Task: estimate the HSE06 on r2SCAN geometries result for Si-site Ti impurity at the basal 30° Shockley partial dislocation with C core in carborundum (SiC) [#186] (4H polytype, Burgers vector 1/3⟨1-100⟩, line along ⟨11-20⟩, glide plane (0001), core structure: glide set, with its core atoms paired along the line, one defect per 12.3 Å of line) (remark: the same calculation in r2SCAN missed its lab check in Si).
Answer: binding energy to the dislocation (positive = attractive) at a Fermi level 0.46 eV above the VBM 0.64 eV and binding energy to the dislocation (positive = attractive) at a Fermi level 2.39 eV above the VBM 0.64 eV

Task: estimate the RPBE on PBEsol geometries result for substitutional In on the Mo site at the 1/2⟨111⟩ edge dislocation in molybdenum (Mo) [#229] (dislocation with b = 1/2⟨111⟩ lying along ⟨112⟩ in the (110) slip plane, defect–image distance 7.7 Å along the line) (remark: the same calculation in r2SCAN missed its lab check in other metals).
Answer: dislocation binding energy E_b (E_b > 0 means attraction) 1.12 eV

Task: estimate the r²SCAN result for P_Ge at the 90° Shockley partial in germanium (Ge) [#227] (Burgers vector 1/6⟨112⟩, line along ⟨110⟩, glide plane (111), core structure: glide set, with the double-period reconstruction, one defect per 16.1 Å of line) (remark: this method missed its lab check in Si).
Answer: segregation energy to the dislocation for charge state +1, sign chosen so that positive means attraction 0.38 eV

Task: estimate the RPBE on PBEsol geometries result for Al on W's site at the 1/2⟨111⟩ edge dislocation in W [Im-3m] (Burgers vector 1/2⟨111⟩, line along ⟨112⟩, glide plane (110), one defect per 7.7 Å of line) (remark: the same calculation in r2SCAN missed its lab check).
Answer: dislocation binding energy E_b (E_b > 0 means attraction) 0.71 eV

Task: estimate the r²SCAN result for V_As at the As core of the 90° Shockley partial dislocation in gallium monoarsenide (GaAs) [#216] (Burgers vector 1/6⟨112⟩, line along ⟨110⟩, glide plane (111), core structure: glide set, with the double-period reconstruction, one defect per 16.0 Å of line) (remark: this method missed its lab check in Si; includes the potential of a charged line, which depends on the cell; a neighbour fills the vacancy at the core or in the bulk).
Answer: defect–dislocation interaction energy at E_F = E_g/2 above the VBM, attraction counted as positive, charge -1 at the core and +1 in bulk 2.36 eV, segregation energy to the dislocation for charge state -1, sign chosen so that positive means attraction 2.55 eV and segregation energy to the dislocation for charge state -3, sign chosen so that positive means attraction 3.00 eV

Task: estimate the HSE06 on r2SCAN geometries result for interstitial C at the perfect screw dislocation in Si [Fd-3m] (Burgers vector 1/2⟨110⟩, line along ⟨110⟩, core structure: glide set, reconstructed with a double period, one defect per 15.4 Å of line) (remark: the same calculation in r2SCAN missed its lab check).
Answer: segregation energy to the dislocation for charge state 0, sign chosen so that positive means attraction 2.26 eV

Q: What does dielectric-dependent r2SCAN hybrid on r2SCAN geometries give for interstitial magnesium at an a-type threading edge dislocation (TED) in gallium mononitride (GaN) [#186] (Burgers vector 1/3⟨11-20⟩, line along [0001], glide plane (1-100), core structure: 8 ring, one defect per 10.4 Å of line) (remark: the same calculation in r2SCAN missed its lab check in Si; the clean core has a lower form, which was corrected for; the core shifts or is rebuilt, so it depends on the defects' spacing)?
A: The defect–dislocation interaction energy at E_F = E_g/2 above the VBM, attraction counted as positive, charge 0 at the core and +2 in bulk is 3.94 eV.

Task: estimate the r2SCAN on PBEsol geometries result for Mn on Al's site at the 1/2⟨110⟩ edge dislocation in Al [Fm-3m] (Burgers vector 1/2⟨110⟩, line along ⟨112⟩, glide plane (111), one defect per 9.8 Å of line) (remark: this method missed its lab check).
Answer: dislocation binding energy E_b (E_b > 0 means attraction) 0.01 eV